| crystal | symmetry | case | method | result |
|---|---|---|---|---|
| RhPtSn | P6<sub>3</sub>/mmc | - | DFT (r2SCAN) | density of electronic states at ε<sub>F</sub> 0.33 per eV per atom |
| La3Cu2Ga | Cmmm | - | DFT (r2SCAN) | atomic volume 25.1 Å3/atom |
| Ag<sub>3</sub>Al | R3 | - | DFT (r2SCAN) | atomic volume 16.8 Å3/atom |
| NiSn<sub>3</sub>(PO<sub>4</sub>)<sub>4</sub> | Pm | - | r2SCAN+U | splitting between the top valence band and the next same-spin band 0.39 eV |
| Sr<sub>2</sub>PdF<sub>6</sub> | Cmce | - | r2SCAN + SOC | valence-band spin splitting Δ<sub>v</sub> 0.00 meV; VB spin-splitting coefficient α 0.00 eV Å; conduction band spin-splitting energy 0.00 meV; spin-splitting coefficient α<sub>CB</sub> 0.00 eV Å |
| YNi<sub>5</sub>P<sub>3</sub> | Cmcm | - | DFT (r2SCAN) | unscreened intraband plasma energy 2.66 eV; minimum unscreened plasma energy over polarizations 2.55 eV; lowest-energy plasmon 19.05 eV; solar-weighted absorptance of an optically thick sample 46 %; visible light transmittance of a 10 nm film 27 %; bandwidth of hyperbolic dispersion 0.00 eV |
| Zr<sub>4</sub>TiTe<sub>8</sub> | C2/m | - | r2SCAN+rVV10 | per-atom electron population of the occupied Zr(4d) states 3.0; normalized first moment of the occupied Zr 4d projected density of states about E<sub>F</sub> -2.86 eV; per-atom electron population of the occupied Ti(3d) states 2.9; normalized first moment of the occupied Ti 3d projected density of states about E<sub>F</sub> -1.90 eV; per-atom electron population of the occupied Te(5s) states 1.8; normalized first moment of the occupied Te 5s projected density of states about E<sub>F</sub> -11.64 eV |
| SrPd<sub>2</sub>Sb | R-3m | - | DFT (r2SCAN) | average atomic basin volume of strontium from Bader analysis 20.1 Å³; average atomic basin volume of palladium from Bader analysis 23.4 Å³; average atomic basin volume of antimony from Bader analysis 28.7 Å³ |
| PdAu<sub>14</sub>Sb | Amm2 | 121Sb Mössbauer spectrum | DFT (r2SCAN) | δ<sub>IS</sub> (Sb, rel. to InSb) -2.14 mm/s; antimony nuclear quadrupole coupling e²Qq 4.24 mm/s; principal EFG component V<sub>zz</sub> at the Sb site -9.67 ×10²¹ V/m²; EFG asymmetry parameter η at the Sb site 0.45 |
| Cs<sub>3</sub>La<sub>2</sub>YSe<sub>6</sub> | C2/m | - | r2SCAN+rVV10 | average electron effective mass 0.55 m₀ |
| K<sub>3</sub>Ni<sub>2</sub>O<sub>4</sub> | P2<sub>1</sub>/m | - | r2SCAN+U | modulus of rigidity 20.5 GPa; elastic modulus 54.0 GPa; ν 0.31; density ρ 3.45 g/cm³; bulk modulus −V(∂P/∂V) 47.5 GPa; A^U 2.4 |
| Eu<sub>2</sub>YbTaO<sub>6</sub> | C2/m | - | DFT (r2SCAN) | N(E<sub>F</sub>) with SOC 1.45 per eV per atom |
| Ta<sub>5</sub>NbRu<sub>6</sub> | Immm | - | DFT (r2SCAN) | L* 80; a* 1; CIE 1976 b* coordinate -2; chroma in the CIE L*a*b* colour space 2 |
| Li<sub>2</sub>Cu<sub>2</sub>PaTe<sub>4</sub> | C2/m | - | r2SCAN+rVV10 | electron effective mass m* (in-plane) 4.1 m₀; density of states effective mass for electrons 6.5 m₀; conduction-band effective DOS at 300 K 4.2e+20 cm^-3; ΔE to next CB (same spin) 0.02 eV; hole mass 0.73 m₀; in-plane hole effective mass 0.71 m₀ |
| Sr<sub>3</sub>Sc<sub>2</sub>IrO<sub>9</sub> | P-3m1 | - | DFT (r2SCAN) | density ρ 5.82 g/cm³ |
| C<sub>4</sub>H<sub>14</sub>Br<sub>4</sub>N<sub>2</sub>Pd | P2<sub>1</sub>/c | - | r2SCAN+rVV10 | Bader partial charge averaged over N sites -1.12 e; Bader partial charge averaged over H sites 0.23 e; Bader partial charge averaged over Pd sites 0.48 e; Bader partial charge averaged over C sites 0.15 e; Bader partial charge averaged over Br sites -0.50 e |
| La2Ag3In | Fmmm | - | DFT (r2SCAN) | 450 nm reflectance 47 %; 550 nm reflectance 60 %; 633 nm reflectance 66 %; 650 nm reflectance 65 % |
| RbPuV<sub>2</sub>O<sub>8</sub> | C2/m | - | DFT (r2SCAN) | minimum V–O interatomic distance 1.61 Å; minimum Pu–O interatomic distance 2.11 Å; minimum Rb–O interatomic distance 2.99 Å |
| SrNi<sub>2</sub>Al<sub>5</sub> | Immm | - | DFT (r2SCAN) | real permittivity ε′ at 633 nm 0.23; imaginary permittivity ε″ at 633 nm 16 |
| Sc2Ru4GaAl | P4/mmm | - | DFT (r2SCAN) | E<sub>form</sub> -0.53 eV per atom |
| La2YAs2 | P4/mbm | - | r2SCAN+rVV10 | Bader partial charge averaged over La sites 1.32 e; Bader partial charge averaged over Y sites 0.95 e; Bader partial charge averaged over As sites -1.79 e |
| La<sub>6</sub>Sn<sub>2</sub>AsSe<sub>3</sub> | C2/m | - | r2SCAN+rVV10 | La 5d partial density of states at the Fermi level per eV per La atom 0.34; La 4f partial density of states at the Fermi level per eV per La atom 0.057; Sn 5s partial density of states at the Fermi level per eV per Sn atom 0.001; Sn 5p partial density of states at the Fermi level per eV per Sn atom 0.21; As 4s partial density of states at the Fermi level per eV per As atom 0.001; As 4p partial density of states at the Fermi level per eV per As atom 0.047 |
| Li<sub>3</sub>MoO<sub>4</sub> | Pmmn | - | r2SCAN+U | principal EFG component V<sub>zz</sub> at the Mo site 5.97 ×10²¹ V/m²; EFG asymmetry parameter η at the Mo site 0.67; Mo quadrupolar coupling magnitude 3.18 MHz; highest-frequency Mo NQR line 0.888 MHz |
| YMn2Al10 | Cmcm | - | DFT (r2SCAN) | per-atom electron population of the occupied Y(4d) states 2.3; normalized first moment of the occupied Y 4d projected density of states about E<sub>F</sub> -2.58 eV; per-atom electron population of the occupied Mn(3d) states 6.0; normalized first moment of the occupied Mn 3d projected density of states about E<sub>F</sub> -2.17 eV; per-atom electron population of the occupied Al(3p) states 2.2; normalized first moment of the occupied Al 3p projected density of states about E<sub>F</sub> -4.00 eV |
| Cu<sub>8</sub>Ga<sub>2</sub>Si | C2/m | - | DFT (r2SCAN) | C<sub>44</sub> 78.5 GPa; C<sub>55</sub> 28.4 GPa; C<sub>66</sub> 79.4 GPa; C<sub>15</sub> -22.0 GPa; C<sub>25</sub> 8.3 GPa; C<sub>35</sub> 18.4 GPa |
| C<sub>7</sub>H<sub>6</sub>N<sub>6</sub>O<sub>2</sub> | P-1 | - | r2SCAN+rVV10 | E<sub>form</sub> 0.01 eV per atom |
| Cs<sub>2</sub>Ag<sub>2</sub>CaBr<sub>6</sub> | C2/m | - | r2SCAN+rVV10 | energy above the hull (EAH) 55 meV atom⁻¹; cohesive energy per atom 3.23 eV per atom; density ρ 4.32 g/cm³ |
| C<sub>22</sub>H<sub>22</sub>MnN<sub>8</sub>O<sub>6</sub>S<sub>2</sub> | P-1 | - | r2SCAN+rVV10 | C<sub>24</sub> 2.6 GPa; C<sub>25</sub> -1.8 GPa; C<sub>26</sub> 4.5 GPa; C<sub>34</sub> -0.3 GPa; C<sub>35</sub> 2.4 GPa; C<sub>36</sub> -0.2 GPa |
| Ba<sub>3</sub>F<sub>8</sub> | Cm | - | DFT (r2SCAN) | hole eff. mass (a direction) 8.3 m₀; m*<sub>h</sub>,b 9.8 m₀; hole effective mass perpendicular to the ab plane 26 m₀ |
| CsCuS | Cmcm | - | r2SCAN+rVV10 | minimum Cu–S interatomic distance 2.14 Å; minimum Cs–S interatomic distance 3.48 Å |
| Rh<sub>3</sub>Zn<sub>2</sub>Si<sub>2</sub> | R-3m | - | DFT (r2SCAN) | imaginary part of the dielectric constant due to interband transitions at 0.5 eV 56; imaginary part of the dielectric constant due to interband transitions at 0.75 eV 25; imaginary part of the dielectric constant due to interband transitions at 1 eV 19; imaginary part of the dielectric constant due to interband transitions at 1.25 eV 10; imaginary part of the dielectric constant due to interband transitions at 1.5 eV 11; imaginary part of the dielectric constant due to interband transitions at 2 eV 18 |
| TlRuSbO6 | P312 | - | DFT (r2SCAN) | atomic volume 12.6 Å3/atom |